Computed values

According to DFT (PBEsol), Hf2NbMo2C4H in C2/m, #12 has an atomic volume of 10.9 Å³ per atom.

At the the study of adsorption in BEEF-vdW (on RPBE's structures) level, the (0001) surface of C40 NbSi2 in P6222 (slab: large) shows a BEEF-vdW ensemble spread of the H* binding energy of 0.08 eV.

At the r2SCAN meta-GGA level, Y4Mg3Si2 in Amm2 shows a maximum local moment m_max of 0.31 μB, a μ_0M_s of 0.00 T, an absolute DOS spin polarization at E_F of 0.00 % and an energy of the lowest non-ferromagnetic order relative to the ferromagnetic state of -13 meV per magnetic atom.

According to r2SCAN+rVV10 with independent particles and HSE06's gap, at 589 nm, Al5Si4C4N5 in P3m1, #156 (gap: HSE06, wavelength: 589, thickness: 500) has a refractive index n at 589 nm (below the direct band gap) of 2.32 and a Δn at 589 nm (for hν < direct E_g) of 0.002.

According to r2SCAN meta-GGA, Mg2Pd2Ag in P4/mbm, #127 has a density of 7.30 g cm⁻³, a cohesive energy per atom of 3.36 eV per atom and an electronic DOS g(E_F) of 0.268 per eV per atom.

At the r2SCAN meta-GGA level, TbAgSe2 in Pnma shows an E_f of -1.43 eV per atom.

According to r2SCAN meta-GGA, the (11-21) facet of NiCuBi2 in P-3m1, #164 (spin-restricted) has a surface energy per unit area of 0.72 J m-2.

According to r2SCAN+rVV10, the (100) facet of Rb2MgO2 in Ibam, #72 has a surface energy per unit area of 0.57 J m-2.